Computed values

At the rev-vdW-DF2 level, CCCHCO adsorbate on CoSi2(111), Si-terminated shows a nearest surface Si distance from adsorbate C of 1.86 Å, a nearest surface Co distance from adsorbate C of 1.93 Å, a nearest surface Si distance from adsorbate O of 1.79 Å, a longest C-C bond length in the adsorbate of 1.43 Å, a C-H bond length of the adsorbed species of 1.09 Å and a C-O bond length of the adsorbed species of 1.34 Å.
At the rev-vdW-DF2 level, CHCHCCHCH on the silicon-terminated (021) surface of C49-phase TiSi2 (lattice parameters a < c < b) shows a nearest surface Si distance from adsorbate C of 1.86 Å, a nearest surface Ti distance from adsorbate C of 2.33 Å, a C-H bond length of the adsorbed species of 1.10 Å and a longest C-C bond length in the adsorbate of 1.49 Å.
At the rev-vdW-DF2 level, CH3CH(CH3)NC(CH2)NCH(CH3)CH3 adsorbed on Ni/Si-terminated NiSi(111) shows a nearest surface Si distance from adsorbate C of 2.22 Å, a nearest surface Si distance from adsorbate N of 1.82 Å, a nearest surface Ni distance from adsorbate N of 2.23 Å, a longest C-C bond length in the adsorbate of 1.53 Å and a max. C-N bond length (adsorbate) of 1.50 Å.